Relaxed structures from a DFT study of Au on B's site at the B core of the 30° Shockley partial in BAs (F-43m)

They can include metastable forms and reference structures, such as a clean host or a free molecule. Learned potentials proposed many of the starting structures, and made any amorphous part.

The defect in the dipole's cell (As288AuB287), relaxed in r2SCAN:
576
Lattice="18.0959 -16.6167 0.8433 17.1672 16.6167 -0.6945 0 0 13.5337" pbc="T T T"
As 10.556 7.955 -0.285
B 12.538 8.627 -0.179
B 24.257 8.641 -0.204
As 12.565 10.708 -0.169
B 14.579 3.102 -0.063
As 14.53 5.172 -0.12
As 20.398 5.177 -0.093
B 16.486 5.861 -0.095
B 22.336 5.877 -0.133
As 16.47 7.932 -0.108
As 22.319 7.937 -0.143
B 18.425 8.622 -0.099
As 18.433 10.693 -0.075
B 14.542 11.39 -0.088
B 20.384 11.382 -0.092
As 18.507 2.411 -0.025
B 20.442 3.109 -0.049
As 14.599 13.466 -0.007
As 20.411 13.453 -0.035
B 16.566 14.164 0.012
B 12.799 0.333 0.073
As 10.906 -0.385 0.151
B 10.94 -2.47 0.257
B 9.052 -5.3 0.407
B 26.634 -5.128 0.401
As 9.054 -3.28 0.401
As 7.091 -5.934 0.504
B 5.182 -2.472 0.613
Au 28.653 -2.348 0.733
As 5.229 -0.37 0.746
B 3.346 0.353 0.834
As 34.776 -0.357 0.986
B 32.857 0.347 1.043
As 3.547 2.437 1.012
B 5.553 3.115 1.083
As 5.596 5.195 1.152
B 29.11 3.204 1.335
As 29.137 5.249 1.345
B 7.584 5.864 1.31
As 28.828 -0.064 1.372
B 9.573 8.693 1.362
As 9.649 2.367 1.494
As 27.153 2.592 1.528
As 11.566 5.172 1.485
As 23.32 5.197 1.546
B 25.248 5.922 1.456
As 13.524 7.938 1.531
As 25.237 7.967 1.459
As 21.432 2.421 1.644
B 11.608 3.093 1.557
B 23.357 3.13 1.587
As 17.472 5.171 1.606
B 13.533 5.861 1.55
B 19.419 5.863 1.599
As 19.4 7.93 1.588
B 15.49 8.625 1.58
B 21.345 8.621 1.561
As 15.509 10.7 1.608
As 21.346 10.683 1.58
B 17.47 11.391 1.629
As 8.096 -0.562 1.749
As 25.402 -0.272 1.748
B 21.526 0.349 1.72
As 15.575 2.409 1.655
B 17.52 3.102 1.655
As 17.517 13.467 1.697
B 19.47 14.163 1.684
As 13.746 -0.361 1.799
As 19.595 -0.349 1.752
B 9.905 0.315 1.808
B 15.676 0.339 1.764
As 15.789 -14.171 1.875
B 17.748 -13.474 1.857
As 17.796 -11.401 1.915
B 19.759 -10.712 1.926
As 19.776 -8.637 1.947
B 15.864 -7.942 1.949
As 15.848 -5.876 1.933
B 17.793 -5.184 1.917
As 17.745 -3.115 1.866
As 23.629 -3.082 1.949
B 13.836 -2.432 1.884
B 19.686 -2.421 1.859
B 13.915 -10.69 1.973
As 13.919 -8.631 1.985
B 21.74 -7.949 1.982
As 21.732 -5.87 1.96
B 11.945 -5.209 1.994
B 23.695 -5.167 2.011
As 11.913 -3.142 1.951
B 25.575 -2.344 1.96
As 25.698 -8.648 2.121
B 10.022 -7.976 2.088
As 10.015 -5.928 2.091
B 8.072 -2.567 2.083
As 27.683 -5.803 2.163
B 6.121 -5.252 2.219
B 27.126 0.667 2.247
As 6.134 -3.2 2.255
B 29.7 -5.165 2.355
B 6.349 0.319 2.414
As 2.39 -0.359 2.51
As 29.933 -3.092 2.604
B 31.842 -2.424 2.597
B 0.472 0.351 2.563
As 31.92 -0.329 2.741
As 6.556 2.389 2.767
B 30.062 0.44 2.881
As 30.093 2.515 2.988
As 8.58 5.144 3.047
B 8.578 3.033 3.088
B 10.555 5.861 3.136
B 28.165 5.936 3.058
As 10.556 7.965 3.096
B 26.19 3.33 3.18
As 26.197 5.322 3.158
B 22.343 5.875 3.25
As 22.323 7.937 3.24
B 12.537 8.633 3.205
B 24.265 8.632 3.181
As 12.564 10.722 3.23
As 12.619 2.401 3.298
As 24.319 2.468 3.288
B 14.574 3.099 3.322
B 20.449 3.107 3.334
As 14.528 5.171 3.262
As 20.404 5.175 3.29
B 16.485 5.861 3.288
As 16.471 7.932 3.275
B 18.426 8.623 3.284
As 18.438 10.695 3.309
B 14.546 11.4 3.306
B 20.39 11.386 3.291
As 20.427 13.459 3.346
B 18.611 0.341 3.438
B 24.353 0.375 3.386
As 18.514 2.411 3.357
As 14.651 13.477 3.422
B 16.596 14.17 3.429
As 18.704 -14.174 3.536
B 16.758 -2.424 3.546
As 16.679 -0.353 3.46
As 22.468 -0.333 3.451
B 12.74 0.333 3.477
B 20.68 -13.475 3.554
B 14.862 -13.439 3.601
As 14.888 -11.379 3.645
As 20.734 -11.401 3.618
B 16.835 -10.697 3.618
As 16.844 -8.63 3.637
B 18.796 -7.943 3.635
As 18.781 -5.873 3.618
B 14.867 -5.188 3.626
B 20.734 -5.183 3.633
As 14.824 -3.121 3.577
As 20.678 -3.111 3.579
B 10.926 -2.457 3.644
B 22.617 -2.403 3.597
As 10.809 -0.392 3.555
B 22.711 -10.719 3.674
As 22.734 -8.635 3.69
B 12.944 -7.945 3.689
As 12.93 -5.886 3.675
As 24.717 -5.843 3.736
As 26.728 -3.016 3.738
As 11.003 -8.64 3.758
B 24.709 -7.942 3.779
B 9.028 -5.236 3.797
B 26.697 -5.119 3.82
As 9.016 -3.169 3.793
As 7.09 -5.93 3.889
B 5.213 -2.476 3.994
As 5.345 -0.389 4.104
B 27.209 0.609 4.051
B 28.783 -2.36 4.155
B 3.418 0.344 4.19
As 34.768 -0.351 4.402
As 3.561 2.431 4.387
As 28.982 -0.282 4.472
B 32.849 0.365 4.462
B 5.559 3.108 4.454
As 5.6 5.191 4.53
B 29.13 3.227 4.691
As 29.142 5.262 4.725
B 7.584 5.858 4.691
As 27.206 2.552 4.754
B 9.57 8.669 4.755
As 9.621 2.357 4.883
B 11.595 3.083 4.941
As 11.559 5.166 4.867
As 23.316 5.201 4.941
B 13.53 5.855 4.931
B 25.242 5.934 4.878
As 13.523 7.934 4.911
As 25.235 7.975 4.869
B 21.345 8.619 4.944
As 25.512 -0.268 5.01
As 15.579 2.406 5.033
As 21.426 2.423 5.038
B 17.521 3.101 5.035
B 23.348 3.135 4.981
As 17.474 5.17 4.987
B 19.419 5.862 4.98
As 19.4 7.929 4.97
B 15.491 8.62 4.963
As 15.512 10.695 4.992
As 21.344 10.68 4.965
B 17.476 11.389 5.013
B 15.686 0.338 5.132
B 21.507 0.352 5.13
As 17.54 13.463 5.089
B 19.488 14.162 5.071
B 17.753 -13.467 5.249
B 19.682 -2.42 5.247
As 13.763 -0.361 5.162
As 19.584 -0.349 5.156
B 9.796 0.302 5.245
As 15.795 -14.161 5.27
As 17.799 -11.396 5.3
B 19.761 -10.707 5.311
As 19.78 -8.632 5.33
B 15.866 -7.94 5.334
As 15.848 -5.874 5.319
As 21.741 -5.863 5.342
B 17.792 -5.183 5.301
As 11.915 -3.143 5.326
As 17.742 -3.114 5.252
As 23.682 -3.075 5.314
B 13.838 -2.432 5.26
B 25.658 -2.336 5.336
B 13.919 -10.684 5.355
As 13.921 -8.627 5.37
B 21.746 -7.943 5.366
B 11.946 -5.209 5.372
B 23.708 -5.16 5.393
As 25.697 -8.656 5.506
B 10.021 -7.975 5.464
As 10.017 -5.929 5.457
As 27.68 -5.845 5.565
B 6.117 -5.258 5.608
B 8.047 -2.561 5.551
B 29.667 -5.184 5.749
As 6.122 -3.209 5.656
As 29.714 -3.096 5.86
B 31.716 -2.427 5.934
As 8.036 -0.557 5.914
As 2.424 -0.36 5.875
B 6.235 0.336 5.856
B 0.508 0.354 5.933
As 31.814 -0.334 6.134
B 29.86 0.394 6.244
As 6.529 2.399 6.162
As 30.032 2.476 6.352
As 8.573 5.141 6.433
B 28.169 5.922 6.442
B 8.567 3.035 6.476
B 26.263 3.133 6.538
As 26.236 5.214 6.53
B 10.553 5.851 6.522
As 10.556 7.947 6.481
As 14.533 5.163 6.639
B 22.334 5.879 6.635
As 22.318 7.939 6.626
B 12.535 8.624 6.582
B 24.256 8.645 6.568
As 12.555 10.709 6.599
B 24.504 0.384 6.737
As 12.629 2.401 6.676
As 18.506 2.412 6.742
As 24.344 2.446 6.66
B 14.581 3.096 6.699
B 20.439 3.11 6.718
As 20.397 5.178 6.674
B 16.487 5.857 6.669
As 16.474 7.928 6.657
B 18.428 8.619 6.667
As 18.438 10.69 6.693
B 14.533 11.393 6.679
B 20.388 11.381 6.676
As 20.422 13.453 6.736
As 16.658 -0.354 6.847
As 22.552 -0.335 6.811
B 12.798 0.332 6.838
B 18.586 0.341 6.825
As 14.587 13.47 6.762
B 16.563 14.166 6.785
As 18.717 -14.173 6.917
B 20.69 -13.477 6.934
B 16.745 -2.424 6.928
As 10.905 -0.386 6.917
B 14.828 -13.464 6.985
As 14.872 -11.394 7.029
As 20.738 -11.403 6.999
B 16.826 -10.706 7.003
As 16.84 -8.635 7.02
B 18.795 -7.945 7.018
As 18.782 -5.873 7
B 14.861 -5.189 7.009
B 20.738 -5.181 7.013
As 14.814 -3.121 6.96
As 20.694 -3.107 6.952
B 10.94 -2.47 7.024
B 22.652 -2.406 6.964
B 22.713 -10.725 7.056
As 10.995 -8.642 7.144
As 22.733 -8.639 7.073
B 12.939 -7.95 7.074
As 12.923 -5.888 7.06
As 24.709 -5.851 7.122
B 24.707 -7.95 7.163
B 9.052 -5.299 7.176
B 26.684 -5.129 7.209
As 9.055 -3.28 7.168
As 26.688 -3.015 7.153
As 7.091 -5.931 7.274
B 5.189 -2.472 7.382
B 28.711 -2.376 7.535
As 5.231 -0.371 7.515
B 3.348 0.353 7.604
As 34.778 -0.355 7.754
B 32.859 0.352 7.81
As 3.548 2.436 7.78
B 5.552 3.112 7.85
As 5.594 5.19 7.919
As 28.857 -0.301 7.957
B 29.112 3.185 8.094
As 29.136 5.235 8.111
B 7.579 5.853 8.077
B 9.566 8.654 8.136
As 11.566 5.164 8.249
B 25.248 5.917 8.228
As 25.237 7.965 8.23
As 9.648 2.364 8.261
As 27.178 2.521 8.275
B 11.607 3.088 8.323
As 23.318 5.197 8.313
B 13.538 5.843 8.306
As 13.531 7.91 8.279
B 15.491 8.616 8.341
B 21.345 8.621 8.329
As 21.348 10.683 8.348
As 15.575 2.408 8.421
As 21.429 2.422 8.409
B 17.518 3.101 8.421
B 23.353 3.131 8.352
As 17.472 5.17 8.373
B 19.418 5.862 8.366
As 19.4 7.929 8.355
As 15.51 10.692 8.366
B 17.47 11.387 8.391
B 19.472 14.161 8.449
As 8.096 -0.563 8.518
As 19.589 -0.35 8.516
As 25.391 -0.294 8.514
B 15.675 0.339 8.531
B 21.519 0.351 8.483
As 17.518 13.463 8.458
As 15.792 -14.173 8.642
B 17.75 -13.474 8.625
As 17.737 -3.116 8.625
B 19.674 -2.422 8.613
As 13.745 -0.361 8.566
B 9.905 0.314 8.575
As 17.796 -11.402 8.682
B 13.911 -10.698 8.741
B 19.759 -10.713 8.693
As 19.776 -8.639 8.713
B 21.74 -7.951 8.749
B 15.862 -7.945 8.716
As 15.845 -5.878 8.699
As 21.73 -5.873 8.725
B 17.789 -5.186 8.681
As 11.912 -3.142 8.719
As 23.651 -3.094 8.703
B 13.835 -2.432 8.65
As 13.917 -8.636 8.752
B 11.944 -5.209 8.762
B 23.692 -5.175 8.778
B 25.609 -2.361 8.752
As 25.693 -8.664 8.89
B 10.021 -7.975 8.858
As 10.015 -5.928 8.861
As 27.676 -5.863 8.944
B 8.074 -2.568 8.852
B 6.122 -5.251 8.988
As 6.137 -3.199 9.025
B 27.163 0.562 8.956
B 29.669 -5.216 9.119
As 29.708 -3.132 9.19
B 6.349 0.318 9.182
B 31.717 -2.45 9.302
As 2.386 -0.361 9.278
B 0.465 0.348 9.332
As 31.901 -0.364 9.487
As 6.555 2.385 9.534
B 30.019 0.331 9.592
As 30.075 2.441 9.726
As 8.576 5.134 9.815
B 28.165 5.921 9.821
B 8.576 3.027 9.855
B 26.204 3.279 9.926
As 26.204 5.287 9.915
B 10.553 5.844 9.904
As 10.555 7.937 9.862
B 12.546 8.58 9.944
B 24.265 8.631 9.948
As 12.574 10.636 9.946
As 24.316 2.459 10.046
As 14.528 5.168 10.028
B 22.341 5.875 10.016
As 16.47 7.93 10.04
As 22.322 7.937 10.008
B 18.425 8.622 10.05
B 24.341 0.371 10.145
As 12.619 2.401 10.066
As 18.513 2.412 10.124
B 14.574 3.098 10.089
B 20.447 3.107 10.1
As 20.402 5.175 10.057
B 16.484 5.859 10.054
As 18.437 10.693 10.073
B 14.534 11.375 10.058
B 20.389 11.385 10.057
As 14.597 13.455 10.133
As 20.426 13.458 10.112
As 16.677 -0.353 10.227
As 22.456 -0.338 10.208
B 12.74 0.332 10.245
B 18.609 0.341 10.204
B 16.563 14.16 10.163
As 18.701 -14.178 10.304
B 20.677 -13.479 10.322
As 14.823 -3.122 10.343
As 20.656 -3.117 10.323
B 16.756 -2.424 10.311
B 22.583 -2.412 10.328
As 10.809 -0.392 10.322
B 14.843 -13.472 10.363
As 14.876 -11.401 10.411
As 20.73 -11.407 10.385
B 16.826 -10.71 10.385
B 22.706 -10.727 10.441
As 16.837 -8.64 10.403
B 18.789 -7.951 10.4
As 12.929 -5.889 10.442
As 18.773 -5.88 10.382
B 14.866 -5.19 10.392
B 20.722 -5.189 10.393
B 10.927 -2.457 10.412
As 11.002 -8.65 10.524
As 22.727 -8.644 10.457
B 12.942 -7.951 10.456
B 24.7 -7.958 10.546
As 24.699 -5.863 10.502
As 26.672 -3.047 10.524
B 9.028 -5.235 10.565
B 26.677 -5.152 10.582
As 9.017 -3.169 10.562
As 7.09 -5.93 10.657
B 5.212 -2.476 10.761
B 27.217 0.538 10.782
B 28.729 -2.435 10.873
As 5.343 -0.39 10.872
B 3.415 0.342 10.956
As 28.968 -0.36 11.235
As 34.746 -0.362 11.163
B 32.816 0.337 11.229
As 3.558 2.427 11.154
B 5.556 3.104 11.221
As 5.595 5.184 11.297
B 29.125 3.183 11.44
As 27.204 2.498 11.509
As 29.139 5.233 11.483
B 7.579 5.849 11.458
B 9.56 8.65 11.519
As 11.559 5.163 11.637
B 25.246 5.921 11.633
As 25.237 7.966 11.628
As 9.621 2.356 11.652
B 11.595 3.081 11.71
B 23.349 3.132 11.743
As 23.317 5.197 11.704
B 13.531 5.853 11.701
B 19.418 5.862 11.748
As 13.524 7.928 11.676
As 19.398 7.929 11.738
B 15.49 8.618 11.728
B 21.343 8.619 11.711
As 21.343 10.68 11.732
As 25.483 -0.289 11.759
As 15.578 2.409 11.803
As 21.426 2.421 11.802
B 17.521 3.102 11.803
As 17.472 5.171 11.755
As 15.509 10.693 11.752
B 17.471 11.387 11.775
As 17.519 13.461 11.838
B 19.474 14.16 11.828
As 13.764 -0.361 11.93
As 19.582 -0.35 11.922
B 15.686 0.339 11.901
B 21.506 0.349 11.895
As 15.779 -14.183 12.035
B 17.74 -13.479 12.014
As 17.74 -3.116 12.017
As 23.583 -3.095 12.035
B 13.84 -2.432 12.028
B 19.679 -2.422 12.007
B 25.495 -2.365 12.039
B 9.796 0.302 12.013
As 17.79 -11.406 12.067
B 13.913 -10.699 12.119
B 19.753 -10.716 12.078
As 13.917 -8.636 12.135
As 19.77 -8.642 12.096
B 21.733 -7.956 12.132
B 15.862 -7.946 12.1
As 15.845 -5.878 12.085
As 21.72 -5.878 12.104
B 11.947 -5.21 12.139
B 17.79 -5.187 12.067
B 23.676 -5.178 12.149
As 11.917 -3.143 12.094
B 10.022 -7.979 12.228
As 10.017 -5.931 12.223
As 25.688 -8.67 12.273
As 27.667 -5.873 12.32
B 8.046 -2.561 12.318
B 6.115 -5.257 12.374
B 29.696 -5.322 12.444
As 29.793 -3.32 12.415
As 6.12 -3.209 12.422
As 2.417 -0.362 12.638
B 6.234 0.336 12.622
B 31.712 -2.477 12.675
As 8.035 -0.557 12.68
B 0.497 0.347 12.694
As 31.783 -0.372 12.911
As 6.529 2.399 12.929
B 29.833 0.364 13.035
As 30.023 2.468 13.12
B 8.567 3.036 13.244
As 8.574 5.142 13.201
B 28.171 5.914 13.201
B 26.258 3.131 13.296
As 26.236 5.21 13.286
B 10.553 5.855 13.291
As 12.629 2.403 13.445
As 24.342 2.444 13.423
B 24.506 0.385 13.501
As 16.66 -0.354 13.615
As 22.55 -0.336 13.576
B 18.588 0.34 13.593
As 18.71 -14.179 13.682
B 20.684 -13.481 13.7
As 14.818 -3.121 13.728
As 20.682 -3.109 13.721
B 16.751 -2.425 13.697
B 22.63 -2.407 13.727
B 14.82 -13.473 13.75
As 14.867 -11.399 13.796
As 20.732 -11.409 13.765
B 16.823 -10.71 13.769
B 22.706 -10.732 13.822
As 22.722 -8.65 13.839
As 16.837 -8.638 13.787
B 12.939 -7.952 13.838
B 18.792 -7.948 13.785
As 12.924 -5.889 13.826
As 18.779 -5.875 13.767
B 14.862 -5.19 13.776
B 20.733 -5.184 13.781
As 26.399 -3.037 13.771
As 10.996 -8.647 13.905
B 24.69 -7.965 13.927
As 24.681 -5.874 13.879
